Calculated properties

crystal	space group	functional	frequency of the lowest Γ-point optical mode (negative values denote imaginary frequencies) [cm^-1]
CuPbSeTe	Pmn2_1	r²SCAN+rVV10	18.90